Calculated properties

- otherwise hydrogen-terminated Si(111) surface, band of the Si-H stretch of SiH bonded to three Si (one mode per cell) at the reacting site after the step BH3(g) → BH2* + H* (at two neighbouring top atoms (bare Si and bare Si)), supercell cross-section 1.2 nm²: rev-vdW-DF2 (remark: the product may have lower forms) bond length averaged over the stretching bonds 1.508 Å
- the reaction chd* → cyclo[CH2CHCHCHCHCH]* + H* on Rh(111) precovered with 11.9 H per nm², 1.01 nm² cell, chd: 1,3-cyclohexadiene: harmonic transition-state theory on rev-vdW-DF2 (remark: this method missed its lab check on clean surfaces' barriers; may be too fast, as any rise to the separated fragments isn't counted) log10 of the forward rate constant in s⁻¹ at 200 °C 8.5, log10 of the forward rate constant in s⁻¹ at 300 °C 9.3, log10 of the forward rate constant in s⁻¹ at 400 °C 9.8
- Pd at an Mo site in a-Mo2C, unweighted average over sites: r²SCAN (remark: not checked against measurements; a learned potential made the glass; sites were chosen for an easy hop of the host's atom) solute–vacancy binding energy for an adjacent Mo vacancy (positive = attraction) 0.48 eV
- the reaction Si3H8* + F* → SiH3SiH2SiH2* + HF* on Si-terminated IrSi(011) (axes b < a < c) precovered with 5.1 F per nm², 1.57 nm² cell: r2SCAN+rVV10//rev-vdW-DF2 (remark: the same calculation in rev-vdW-DF2 missed its lab check on clean surfaces' barriers; an adsorbed state may be short-lived; it may split as it lands; the surface itself rearranges; the layer rearranges into a higher form than its reference, and a lower one may exist; the barrier may be too high, as the path starts above the reactants' lowest state; only an estimate, as no saddle converged; further bonds break past the saddle) activation barrier from reactants adsorbed at infinite separation 0.59 eV
- Si0.5Ge0.5(100), with OH on each dimer's Si and H on its Ge, on alternate sides of the row, N atom (in C11H24N3Zr; bonded to H, 2 C and Zr) of reacted ZrCp(NMe2)3 (turned into C11H24N3Zr (with H from the slab, on O)), coverage 0.82 per nm²: r2SCAN+rVV10 (remark: one random arrangement of the alloy; other products may be lower) d(N–H) 1.02 Å, d(N–C) 1.47 Å, d(N–Zr) 2.43 Å, z coordinate relative to the highest non-hydrogen atom of the slab without adsorbate 1.9 Å
- amorphous In-Ga-Zn-O (In:Ga:Zn = 4:1:1), O atom (bonded to 1 In, 1 Ga and 1 Zn; to 1 In, 1 Ga and 2 Zn without the defect; 3.91 Å from the defect) at interstitial H (charge +1; as a hydroxyl; nearest metals Ga at 2.3 Å, Ga at 2.6 Å, In at 2.7 Å, Zn at 3.2 Å and In at 3.2 Å): r²SCAN (remark: not checked against measurements; a learned potential made the glass; without the cell's charged background, about 0.2 eV higher per unit of positive charge; with the core hole its sign may differ) initial-state O 1s core-level binding energy shift relative to the O average in the defect-free film 0.39 eV, defect-induced initial-state shift in the O 1s binding energy of the same atom -0.30 eV
- MoSi2 growth on Si-terminated h-MoSi2(10-11) by thermal ALD with sequential Mo(CO)6 and SiH2I2 pulses, doses: 10 Pa for 2 s then 100 Pa for 10 s, with 5 s purges: a mean-field microkinetic model on RPBE//rev-vdW-DF2 (worse than guessing on published processes) (remark: this model missed its lab check; the model has no sink for the precursor's carbon, so any that stays limits growth; saturation is unsure, as dense layers rebuild the surface; no growth of MoSi2; that may be false, as this functional puts deposition too far uphill) net growth per cycle of molybdenum at a deposition temperature of 100 °C 0.00 atoms/nm², net growth per cycle of silicon at a deposition temperature of 100 °C 0.00 atoms/nm², net growth per cycle of molybdenum at a deposition temperature of 200 °C 0.00 atoms/nm², net growth per cycle of silicon at a deposition temperature of 200 °C 0.00 atoms/nm², net growth per cycle of molybdenum at a deposition temperature of 300 °C 0.00 atoms/nm², net growth per cycle of silicon at a deposition temperature of 300 °C 0.00 atoms/nm²
- amorphous In-Zn mixed oxide with a molar In-to-Zn ratio of 2:1, Zn atom (neighbours O at 1.88, 1.91 and 2.01 Å; H at 1.93 Å; nearest metal In at 3.14 Å; 1.93 Å from the defect) at an O vacancy holding one H (charge +1; as H on metal; the missing O was bonded to 3 In and 1 Zn; nearest metals Zn at 2.0 Å, In at 2.1 Å, In at 2.2 Å, In at 2.8 Å and In at 3.5 Å): LAK on r2SCAN geometries (remark: such values missed their lab check; a learned potential made the glass; the sign means little, as η is near 1) nuclear quadrupole coupling constant C_Q of ⁶⁷Zn 34.4 MHz, quadrupolar asymmetry 0.93
- the gas-phase protolysis NbF3I2 + HI → NbF2I3 + HF: transition-state theory with Eckart tunneling on r2SCAN-D4//ωB97X-D3(BJ) (remark: the same calculation in ωB97M-V missed its lab check on rates) log10 rate constant (cm3 molecule-1 s-1, 100 °C, high-P limit) -18.2, log10 rate constant (cm3 molecule-1 s-1, 200 °C, high-P limit) -17.3, log10 rate constant (cm3 molecule-1 s-1, 300 °C, high-P limit) -16.6, log10 rate constant (cm3 molecule-1 s-1, 400 °C, high-P limit) -16.2
- As at the Σ5 (310)[001] symmetric tilt grain boundary in bcc Mo, most stable site, one solute atom per 0.78 nm²: r²SCAN smallest As-Mo spacing around the As solute 2.53 Å, Bader charge of the arsenic solute -0.86 e, Voronoi polyhedral volume of the As solute atom 16.2 Å³
- oxygen-vacancy–hydrogen complex near the interface of an amorphous HfO2 film on amorphous SiO2, at a depth of 5.5 Å in amorphous HfO2 from interface 1: HSE (remark: one site in one model; a lower structure may be missing; the passivant doesn't stay bonded at the defect; not checked against measurements) E_bind (> 0 if bound) relative to interstitial H 3.8 Å into amorphous HfO2, E_F at VBM (a-HfO2) 0.01 eV, H dissociation energy to interstitial H 3.8 Å into a-HfO2, E_F at mid-gap of a-HfO2 0.01 eV
- monoclinic hafnium(IV) oxide (P21/c, #14), Si_Hf–H_i, overall spin moment 1 μB when the defect charge is 0, 0 μB when it is -1: HISS (remark: one charge is never the lowest (negative U)) generalised configuration coordinate offset ΔQ between the 0 and -1 charge states 2.74 amu^½ Å, peak atomic displacement for the 0/-1 charge-state pair 1.02 Å
- InP (indium monophosphide) (F-43m, #216), PKA on the P sublattice, single 9.09 eV recoil event, 4 In nearest neighbours, 144-atom supercell at 0 K, initial velocity ~3° from [111] and 68° from the vector to one of those neighbours, aimed to miss the In atom 4.4 Å ahead by 2.2 Å: r²SCAN (remark: not checked against measurements) excess potential energy ΔE_pot over the pristine lattice at the trajectory's highest-energy snapshot 8.28 eV
- amorphous In-Ga-Zn-O (In:Ga:Zn = 3:1:1), O atom (bonded to 2 In and 1 Ga; 3.95 Å from the defect) at an O vacancy with one H 2.2 Å away (charge -1; as H on metal; the missing O was bonded to 4 In; the metals nearest to the vacant site are In at 1.8 Å, In at 2.0 Å, In at 2.4 Å, In at 2.6 Å and In at 3.7 Å): r²SCAN (remark: such values missed their lab check; a learned potential made the glass; it may ionize in a larger cell; metals trap two of the electrons, and in HSE06 such forms are almost never as stable as charge +1) ¹⁷O NMR quadrupolar coupling parameter C_Q 5.00 MHz, quadrupolar asymmetry 0.52
- reduced-density amorphous InGaZnO4 (ρ = 5.24 g cm⁻³), H atom (neighbours Ga at 1.53 Å (which has 3 O), Zn at 2.08 Å (3 O); nearest O at 2.12 and 2.71 Å) at an O vacancy with one H 3.9 Å away (charge 0; as H on metal; the missing O was bonded to 1 In, 2 Ga and 1 Zn; the metals nearest to the vacant site are In at 2.0 Å, Zn at 2.3 Å, Zn at 2.4 Å, In at 2.6 Å and Zn at 3.5 Å): LAK on r2SCAN geometries (remark: a learned potential made the glass; it may ionize in a larger cell; this form is never the stable one in HSE06) atomic s spin population ρ_s in the PAW sphere 0.003 electrons
- Si2N2O (disilicon dinitride oxide) (Cmc21, #36), B_Si, overall spin moment 2 μB when the defect charge is +1, 1 μB when it is 0: r²SCAN (remark: one charge would lose its carrier to a band; from an extrapolated curve; such values missed their lab check) reorganization energy in charge state +1, from the optimized geometry of charge state 0 0.40 eV, dimensionless Huang–Rhys coupling constant S for the defect relaxing in charge state +1 from its charge 0 geometry 5.4
- amorphous Ga-Zn mixed oxide with a molar Ga-to-Zn ratio of 1:1, Zn atom (bonded to 4 O; 3.10 Å from the defect) at interstitial H (charge +1; as a hydroxyl; nearest metals Ga at 2.4 Å, Zn at 2.5 Å, Ga at 2.6 Å, Zn at 3.1 Å and Zn at 3.1 Å): r²SCAN (remark: not checked against measurements; a learned potential made the glass; includes a lasting rearrangement of the glass; without the cell's charged background, about 0.2 eV higher per unit of positive charge; with the core hole its sign may differ) initial-state Zn 1s core-level binding energy shift relative to the Zn average in the defect-free film 0.46 eV, defect-induced initial-state shift in the Zn 1s binding energy of the same atom 0.16 eV
- the reaction ScCp2Cl(g) + 5/2 SiH2Cl2(g) → ScSi(s) + 3/2 SiCl4(g) + 2 CpH(g) + 3/2 H2(g): rev-vdW-DF2 (remark: this method missed its lab check, putting depositions too far uphill) electronic energy change of the reaction, ΔE 1.65 eV, free energy change of the reaction at 200 °C, 1 bar of each gas 0.98 eV, free energy change of the reaction at 300 °C, 1 bar of each gas 0.84 eV, free energy change of the reaction at 400 °C, 1 bar of each gas 0.70 eV
- solid Cr(C10H9)2 (C10H9 has SMILES Cc1cc2cccc[c-]2c1), molecular solid, space group: P21/c, formula units per primitive cell: 2: rev-vdW-DF2 (remark: this method missed its lab check on differences between like compounds; probably too high, as the crystal has no thermal expansion or disorder) entropy of sublimation at 298 K and 1 bar 226 J/(mol K)
- cubic boron nitride, W_i, charge state 0, 1×10²⁰ defects per cm³: r2SCAN + T-matrix and Boltzmann transport (remark: this method missed its lab check) mean phonon-defect scattering rate at 3 THz (force-constant perturbation only) 3.5 ns⁻¹, mean phonon-defect scattering rate at 4 THz (force-constant perturbation only) 14 ns⁻¹, mean phonon-defect scattering rate at 6 THz (force-constant perturbation only) 150 ns⁻¹, mean phonon-defect scattering rate at 8 THz (force-constant perturbation only) 310 ns⁻¹, mean phonon-defect scattering rate at 12 THz (force-constant perturbation only) 350 ns⁻¹, mean phonon-defect scattering rate at 16 THz (force-constant perturbation only) 290 ns⁻¹
- Li at an Ta site in a-Ta4N, unweighted average over sites: PBEsol on r2SCAN geometries (remark: not checked against measurements; a learned potential made the glass) substitution energy relative to bulk Li and bulk Ta 0.86 eV
- one argon atom introduced into the amorphous TaN structure, in one cell, at the most stable site, with nearby atoms N 2.54, N 2.68, Ta 2.75, Ta 2.76, N 2.81, Ta 2.83, N 2.84, N 2.85, Ta 2.86, N 2.91, Ta 3.25, Ta 3.26, Ta 3.37, Ta 3.45, Ta 3.48 Å away: r²SCAN (remark: a learned potential made the glass) argon vibrational wavenumber in the fixed host (lowest of three modes) 159 cm^-1, second-highest of the three vibrational frequencies of Ar in the frozen host 211 cm^-1, argon vibrational wavenumber in the fixed host (highest of three modes) 294 cm^-1
- amorphous In-Ga mixed oxide with a molar In-to-Ga ratio of 2:1, Ga atom (bonded to 4 O; 3.93 Å from the defect) at an O vacancy (charge +2; the missing O was bonded to 3 In and 1 Ga; nearest metals Ga at 1.8 Å, In at 2.1 Å, In at 2.1 Å, In at 2.6 Å and Ga at 3.8 Å): HSE06 on r2SCAN geometries (remark: such values missed their lab check; a learned potential made the glass; includes a lasting rearrangement of the glass) ⁷¹Ga quadrupolar coupling constant C_Q 27.7 MHz
- GaSb (gallium(III) antimonide) (F-43m, #216), phosphorus on the antimony sublattice at the Ga-core 90° Shockley partial dislocation, Burgers vector 1/6⟨112⟩, line along ⟨110⟩, glide plane (111), core structure: glide set, with the double-period reconstruction, one defect per 17.3 Å of line: HSE06 on r2SCAN geometries (remark: the same calculation in r2SCAN missed its lab check in Si; an electronic state is unsure) binding energy to the dislocation (positive = attractive) at a Fermi level 0.1 eV above the VBM 0.27 eV, binding energy to the dislocation (positive = attractive) at a Fermi level 0.68 eV above the VBM 0.27 eV